First-principles data

## lithium tetraselenophosphate (Li3PSe4) (space group #31)
r2SCAN meta-GGA results
compression modulus: 28 GPa

## OsAl2 (space group #180)
r2SCAN meta-GGA results
shear modulus μ: 127 GPa
modulus of elasticity: 316 GPa

## lanthanum oxide (La2O3) (space group #137), (101) slab
r2SCAN meta-GGA results
remark: on (101), nearest to La and O
dissociative adsorption barrier of gas-phase H2 (r2SCAN): 0.24 eV
r2SCAN H2* dissociation barrier: 0.34 eV
r2SCAN transition-state energy for H2 dissociation: 0.24 eV

## delafossite LuAgO2
r2SCAN meta-GGA results
volume: 15.6 Å3/atom